[PW91] β-Si3N4, V_N⁰ defect (site 1 of 2), 28 atoms per supercell: calculated HOMO-LUMO gap = 0.000 eV
[GGA-PBEsol] AgCuCl2 (P3m1), (11-20) facet, 3.9 Å thick film: electron affinity = 3.8 eV
[GGA-PBEsol] MoRh (P-6m2), (11-20) facet, 8.2 Å thick film: electronic density of states near the Fermi level (within about 0.2 eV) = 1.226 states/eV per atom
[SevenNet-0 (machine-learned potential)] SnPtS2Se2 (Pm), neutral Pt-on-S antisite (next to 1 Pt and 2 Sn), 24-atom cell, from the pure elements (remark: doubtful: it includes the strain energy of another functional's geometry): formation energy E_f = 0.2 eV
[LDA] CdHg2S3 (P3m1), (11-20) facet, 6.2 Å thick film (remark: doubtful: it includes the strain energy of another functional's geometry): γ_surf = 0.4 J/m2
[revPBE] TiSi (Cmmm), (010) facet, 8.3 Å thick film: work function = 3.2 eV
[GGA-PBE] WC-type NbN, (11-20) facet, 7.3 Å thick film: work function = 4.0 eV; vs measured: NbN (phase not stated): work function = 3.92 eV
[PBE+D3(BJ)] BiSbSTe2, two-dimensional crystal: electron affinity = 4.4 eV